Computed values

We ran HSE06 with spin-orbit coupling where it matters, averaged at 300 K, over all directions on Ge<sub>2</sub>SiAs<sub>3</sub> (C2/m) (carriers: holes) and found that its mean hole mass in HSE06 is 0.48 mₑ. When CaSn<sub>2</sub>(OH)<sub>6</sub> (R-3) is calculated with HSE06 with spin-orbit coupling where it matters, averaged at 300 K, over all directions, the mean hole mass in HSE06 is 1.23 mₑ. We ran HSE06 with spin-orbit coupling where it matters, averaged at 300 K, over all directions on Y<sub>3</sub>PN<sub>4</sub> (R3m) and found that its mean hole mass in HSE06 is 2.79 mₑ. We ran HSE06 with spin-orbit coupling where it matters, averaged at 300 K, over all directions on Mn3CrO4 (Cmmm) (carriers: holes) (remark: without spin-orbit coupling) and found that its mean hole mass in HSE06 is 2.78 mₑ.